{"compound": "SiH2I2 adsorbed on bare Ir(111)", "system": "coverage 0.98 per nm², intact", "method": "r2SCAN+rVV10", "remark": "at best metastable, as a reacted form is lower in r2SCAN+rVV10", "adsorption-induced deformation energy of the surface [eV]": 0.12, "deformation energy of the adsorbate [eV]": 0.06, "interaction energy of the deformed adsorbate and surface [eV]": -1.51, "adsorption energy contribution from nonlocal vdW correlation [eV]": -0.71, "ΔZPE_ads [eV]": -0.02, "maximum harmonic frequency of the adsorbate [cm⁻¹]": 2218}
{"compound": "Nb4CuSi", "space_group": "P4/mcc", "system": "r2SCAN structure", "method": "r2SCAN + SOC", "Fermi velocity averaged over the Fermi surface [×10⁵ m/s]": 2.86}
{"compound": "pristine ruthenium (0001) substrate", "system": "Cl atom (bonded to Hf) of intact adsorbed HfCl4, at a coverage of 0.99/nm²", "method": "PBEsol ΔSCF on r2SCAN+rVV10 geometries", "remark": "its lab check passed, but had no case like this", "Cl 2p3/2 BE (vs. EF, one-point calibration to experiment) [eV]": 198.27}
{"compound": "α-quartz silicon(IV) oxide", "system": "Li interstitial, energetically preferred configuration in each charge state", "method": "r2SCAN meta-GGA", "remark": "not checked against measurements", "P_min (q = +1, EF at VBM), lowest principal value of the elastic dipole tensor Pij (P > 0 for expansion) [eV]": 0.2, "middle principal elastic dipole moment at charge +1, Fermi level at VBM (sign convention: positive expands the crystal) [eV]": 0.9, "maximum eigenvalue of the elastic dipole tensor Pij for q = +1 and EF = E_VBM (positive = expansive) [eV]": 2.0}
{"compound": "(2×1)-reconstructed Si(100) carrying one H on every dimer atom", "system": "etch step (*Si)2(*SiH)SiF + HF(g) + H2O(g) → (*Si)2SiF2 + *SiH2 + H2O(g) (HF breaking the Si-Si dimer bond, with H2O as the proton's relay), 1.18 nm² slab cell", "method": "ωB97M-V//r2SCAN+rVV10", "remark": "not checked against measurements", "combined adsorption energy of the two reactant molecules before reaction (negative = exothermic) [eV]": -0.77, "reaction energy ΔE = E(separated products) − E(separated reactants) [eV]": -1.64, "E(adsorbed products) − E(separated reactants) [eV]": -1.87, "energy to desorb the gaseous product [eV]": 0.23}
{"compound": "a-In–Ga–Zn–O with cation ratio In:Ga:Zn = 2:1:2", "system": "O atom (bonded to 2 In and 1 Ga; 3.44 Å from the defect) at interstitial H (charge -1; as a hydroxyl; nearest metals Zn at 2.4 Å, Zn at 2.4 Å, Zn at 2.6 Å, In at 2.9 Å and In at 3.0 Å)", "method": "r2SCAN meta-GGA", "remark": "not checked against measurements; a learned potential made the glass; it may ionize in a larger cell; metals trap two of the electrons, and in HSE06 such forms are almost never as stable as charge +1; includes a lasting rearrangement of the glass; without the cell's charged background, about 0.2 eV higher per unit of positive charge; with the core hole its sign may differ", "initial-state O 1s core-level binding energy shift relative to the O average in the defect-free film [eV]": -0.14, "ΔEB(O 1s, initial state) with respect to the same site in the defect-free cell [eV]": 0.31}
{"compound": "hydroxylated monoclinic HfO2(-111), with 2.3 terminal OH and 2.3 bridging OH per nm²", "system": "surface Hf atom (bonded to 6 O, and to F of the adsorbate; 1.6 Å below the adsorbate-free surface's top heavy atom; one of 2 alike) beside intact adsorbed SiF4, coverage 0.76 per nm²", "method": "HSE06 ΔSCF on r2SCAN+rVV10 geometries", "remark": "its lab check passed, but had no case like this; its calibration, in a metal, may not carry over; less sure for a transition metal in a compound", "Hf 4f7/2 binding energy (referenced to the vacuum level of the adsorbate-free surface, calibrated to one measured line) [eV]": 21.66}
{"compound": "clean (110) surface of molybdenum", "system": "reaction Mo(CO)6 → Mo(CO)5* + CO* at a full inhibitor layer of butanal (bound by butanal → C4H7O* + ½ H2; 5.9 per nm²), lateral cell area 1.54 nm², under 10 Pa of gas", "method": "transition-state theory on optB88-vdW//r2SCAN+rVV10", "remark": "not checked against measurements; from a constrained structure, not a true saddle; the final products' energy is unknown; with estimated vibrations", "base-10 logarithm of the per-site net rate in s⁻¹ at 150 °C, assuming no competing reactions": -54.1, "base-10 logarithm of the per-site net rate in s⁻¹ at 250 °C, assuming no competing reactions": -44.4, "base-10 logarithm of the per-site net rate in s⁻¹ at 350 °C, assuming no competing reactions": -37.8}
{"compound": "gaseous GeMe2Et⁺", "system": "singlet, cation of: ethyldimethylgermanium", "method": "ωB97X-D3(BJ)", "zero-point energy correction [eV]": 3.768}
{"compound": "beta-trisilicon tetranitride", "system": "B-on-Si substitution neighboring a C-on-Si substitution, charge 0, spin 1/2, about C1 symmetry, nucleus: C with 3 N at 1.34 to 1.44 Å, part of the defect, 2.57 Å from the atom with the most spin", "method": "HSE06 hybrid DFT", "A_iso(¹³C) [MHz]": 0.23, "dipolar ¹³C hyperfine coupling constant T (A∥ = a_iso + 2T) [MHz]": 0.86, "Voronoi spin population of the atom [electrons]": -0.001, "p-projected spin magnetization within the atom's PAW sphere [electrons]": 0.001}
{"compound": "AlN in the flat-layer P6_3/mmc-type hexagonal structure (planarity imposed), with Ca on 12.5% and Si on 12.5% of cation sites", "system": "zero external stress, random alloy modelled by one Al₃₆Ca₆Si₆N₄₈ SQS", "method": "r2SCAN+rVV10", "average Bader charge per Al atom [e]": 2.51, "average Bader charge per Si atom [e]": 3.12, "average Bader charge per Ca atom [e]": 1.39, "average Bader charge per N atom [e]": -2.45}
{"compound": "free pair of neutral vanadium and iron atoms", "system": "lowest-lying state found, central collision (b = 0), energy in the centre-of-mass frame", "method": "scalar-relativistic LDA", "remark": "not checked against measurements", "minimum internuclear distance at a collision energy of 1 eV [angstrom]": 1.300, "minimum internuclear distance at a collision energy of 3 eV [angstrom]": 1.266, "minimum internuclear distance at a collision energy of 10 eV [angstrom]": 1.185, "minimum internuclear distance at a collision energy of 30 eV [angstrom]": 1.058, "minimum internuclear distance at a collision energy of 100 eV [angstrom]": 0.868, "minimum internuclear distance at a collision energy of 300 eV [angstrom]": 0.685}
{"compound": "bixbyite diindium trioxide", "space_group": "Ia3̄", "system": "N-on-O substitution neighboring an In vacancy, charge +2, C1 symmetry, local vibrational mode: the highest of 3 found about its light atoms", "method": "r2SCAN meta-GGA", "remark": "its lab check passed, but had no case like this; the defect has a further local mode, which wasn't calculated", "wave number within the harmonic approximation [cm⁻¹]": 1325, "harmonic frequency ω with nitrogen-15 substituted for the defect's nitrogen-14 atom [cm⁻¹]": 1303, "harmonic frequency ω with an O atom 1.25 Å away from the defect's N labeled as ¹⁸O instead of ¹⁶O [cm⁻¹]": 1300}
{"compound": "clean CoSi₂(111) surface with Si–Co–Si trilayer termination", "system": "N atom (bonded to 2 Si and 2 Co of the surface) of reacted NF3 (split into N (on Co and Si) and 3 × F (on Si)), at a coverage of 0.91/nm²", "method": "r2SCAN ΔSCF on r2SCAN+rVV10 geometries", "remark": "not checked against measurements; other products may be lower", "ΔBE(N 1s) vs. N bonded to 3 F in gas-phase NF₃, after adding the work function Φ of the adsorbate-free surface [eV]": -12.14, "N 1s binding-energy shift excluding final-state relaxation, with the pre-adsorption surface work function added (reference: N bonded to 3 F in gas-phase NF₃) [eV]": -6.88, "screening contribution to the N 1s binding energy shift with respect to N bound to 3 F in gaseous NF₃, with the work function of the adsorbate-free surface added [eV]": -5.26}
{"compound": "a-In–Ga–Zn–O with cation ratio In:Ga:Zn = 1:3:6", "system": "O atom (neighbours Ga at 1.92 Å (which has 4 O), Zn at 2.02 Å (4 O), Zn at 2.02 Å (4 O), Zn at 2.11 Å (4 O); 2.99 Å from the defect) at interstitial H (charge -1; as H on metal; nearest metals Zn at 1.6 Å, Zn at 1.7 Å, Ga at 2.3 Å, Zn at 2.9 Å and Zn at 3.0 Å)", "method": "HSE06 ΔSCF on r2SCAN geometries", "remark": "not checked against measurements; a learned potential made the glass; usually not the lowest form at this charge; without the cell's charged background, about 0.2 eV higher per unit of positive charge", "core-electron binding energy shift ΔCEBE of O 1s from the O mean in the defect-free film [eV]": 0.25}
{"compound": "Si2N2O", "space_group": "Cmc21", "system": "Ni on Si's site, in its lowest form at each charge", "method": "DD-r2SCAN", "remark": "the spin is unsure; the supercell may bias an open shell's anisotropy; not checked against measurements", "strain derivative of the formation energy in charge state 0 under tensile biaxial strain in the (001) plane [meV/%]": -119, "strain coefficient of the formation energy for uniaxial stress along [100], tension positive, charge state q = 0 [meV/%]": -65}